Calculated properties

Formula & Space group & Functional & Remark & Alloy formation enthalpy from the Cc parent compounds AgS$_2$ and AgTe$_2$ [meV atom⁻¹] \\
\hline
triclinic AgTeS & P1 & PBEsol & doubtful: the cell and its end members may not have kept one structure & 53.91 \\